Calculated properties

WCrSiN (Pmm2, orthorhombic), lattice parameters set to WMoSiN values / LDA (VWN) / computed band gap: 0.00 eV
HfSiO4 (Cmmm, orthorhombic) / WC / computed band gap: 1.81 eV; vs experiment: HfSiO4 (amorphous): band gap = 6.0 eV
Hf2MoN3 (P-3m1) / revPBE / density of states within about 0.2 eV of the Fermi level: 0.486 states/eV per atom
Ni-Ag-Cu-Ga compound Ni2Ag3Cu2Ga (Pmmm, orthorhombic), -3% (001) biaxial strain / PET-OMat-S (machine-learned potential) / volume: 13.8 Å³ per atom